Computed values

Q: What does r2SCAN give for interstitial H in amorphous In-Zn oxide (In:Zn = 5:1) (charge +1, as a hydroxyl whose O is bonded to Zn at 1.96 Å, In at 2.22 Å, In at 2.39 Å, with the next O 1.63 Å from H) (remark: a learned potential made the glass; this method's wavenumbers just missed their lab check)?
A: The harmonic ν(O-H) is 2856 cm⁻¹, the d_O-H is 1.008 angstrom and the QB(H) is 0.62 e.

Task: estimate the r2SCAN+rVV10 result for one Zn atom on a free-standing octahedral (1T) SnS2 monolayer missing one S atom from its upper face (where the adatom comes to rest after approaching the upper face).
Answer: net atomic charge of Zn from Bader analysis 0.62 e, local magnetic moment on the Zn atom from Hirshfeld partitioning 0.00 μB, M_tot 0 μB, nearest-neighbour Zn–S distance 2.37 angstrom and nearest-neighbour Zn–Sn distance 2.73 angstrom